Crystal  Space group  Method  Result
Ni5Ir2Ga  Fmmm  r2SCAN meta-GGA  interband ε2 (3 eV) 15; interband ε2 (5 eV) 5.7
Y2GeTaN5  Cmc21  r2SCAN meta-GGA  r2SCAN gap without the coupling 0.62 eV
LaYV2O8  I-4m2  r2SCAN meta-GGA  electrons per atom (filled shells, V 3d) 2.9; band centre from the valence band top (filled shells, V 3d) -2.87 eV; electrons per atom (filled shells, O 2p) 4.8; band centre from the valence band top (filled shells, O 2p) -1.81 eV
CuInHfTe2S  Cmcm  r2SCAN meta-GGA  energy above hull 118 meV/atom; cohesive energy 4.10 eV/atom; density 7.13 g/cm³; formation energy with spin-orbit coupling -0.734 eV/atom
Bi<sub>3</sub>Rh<sub>4</sub>MgSr<sub>2</sub>  P-4m2  r2SCAN meta-GGA  elastic constant (C11) 110 GPa; elastic constant (C12) 61.4 GPa; elastic constant (C13) 81.8 GPa; elastic constant (C33) 125 GPa; elastic constant (C44) 30.1 GPa; elastic constant (C66) 27.0 GPa
VCr3  Immm  r2SCAN meta-GGA  colour CIELAB (L*) 80; colour CIELAB (a*) -1; colour CIELAB (b*) 0.00; colour CIELAB (C*) 1
ZnCuTiZr  Pma2  r2SCAN meta-GGA  states at the Fermi level per eV per atom of its element (Zr 4d) 0.99; states at the Fermi level per eV per atom of its element (Ti 3d) 0.94; states at the Fermi level per eV per atom of its element (Cu 3d) 0.14; states at the Fermi level per eV per atom of its element (Zn 3d) 0.016
Tl<sub>2</sub>KCl<sub>4</sub>  C2/m  r2SCAN+rVV10 shifted to the HSE06 gap  refractive index at 589 nm (at 6° from a) 1.91; refractive index at 589 nm (along b) 1.91; refractive index at 589 nm (nearly perpendicular to the ab plane) 1.95